First-principles data

With HSEsol, we obtain for ordered SrGa1.5Al2.5 (C222) a density of states within about 0.4 eV of the Fermi level of 0.210 states/eV per atom.
With r²SCAN-L, we obtain for Co5Pd2 (C2/m) (remark: doubtful: it includes the strain energy of another functional's geometry) a formation energy of 0.07 eV per atom.
With PET-OMat-S (machine-learned potential), we obtain for ScNiCu (Cmcm) a shear modulus (Hill average) of 44.18 GPa, a Young's modulus (Hill average) of 117.2 GPa, a Poisson's ratio (Hill average) of 0.327, a longitudinal speed of sound in a polycrystal of 5.228 km/s, a transverse speed of sound in a polycrystal of 2.654 km/s and an elastic Debye temperature of 361.1 K.
Calculations on the (11-20) facet of SnSi8C (R3m) (3.8 Å thick) with DFT-PBEsol yield an electron affinity of 4.43 eV.
Calculations on BaSrRu2Ir2O12 (C2) with DFT-PBEsol yield a formation energy of -1.45 eV per atom.
Calculations on substitutional Lu on the Ba site in cubic barium fluoride (1/8 substitution) with DFT-r2SCAN yield a lattice constant a of 6.099 Å, a mean distance from the doped site to its 8 nearest neighbours of 2.293 Å and a change in volume per atom of -4.545 %.
With r²SCAN+SOC, we obtain for a neutral Ta vacancy (5-fold site) in Ta2VC2Si (I4mm) (30-atom cell) a density of states within about 0.4 eV of the Fermi level of 0.310 states/eV per atom.
With OFR2, we obtain for Ba2Sc2Sb2P (I4/mmm) a density of states within about 0.4 eV of the Fermi level of 0.864 states/eV per atom.